Calculated properties

GeIr$_{2}$Pt$_{2}$Si$_{3}$ in Pm, No. 6 by DFT (PBEsol) -> mean distance from the Ir site to its 10 nearest neighbours 2.660 Å
Ge$_{2}$Ir$_{3}$PdSi$_{2}$ in Pm, No. 6 by DFT (PBE) -> mean distance from the Ir site to its 10 nearest neighbours 2.695 Å
Ir$_{2}$NiPtSi$_{4}$ in Pm, No. 6 by DFT (PBEsol) -> mean distance from the Ir site to its 10 nearest neighbours 2.601 Å
CoIrPt$_{2}$Si$_{4}$ in Pm, No. 6 by DFT (PBE) -> mean distance from the Ir site to its 10 nearest neighbours 2.658 Å
CoIr3Si4 in Pm by DFT (PBE) -> mean distance from the Ir site to its 10 nearest neighbours 2.652 Å
Ge$_{2}$IrNi$_{2}$PtSi$_{2}$ in Pm, No. 6 by DFT (PBEsol) -> mean distance from the Ir site to its 10 nearest neighbours 2.636 Å
Ge$_{3}$Ir$_{2}$Pt$_{2}$Si in Pm, No. 6 by DFT (PBE) -> mean distance from the Ir site to its 10 nearest neighbours 2.725 Å
Ge$_{7}$Ir$_{7}$PtSi in Cm, No. 8 by DFT (PBEsol) -> mean distance from the Ir site to its 10 nearest neighbours 2.701 Å
IrPtGeSi in Pm by DFT (PBE) -> mean distance from the Ir site to its 10 nearest neighbours 2.708 Å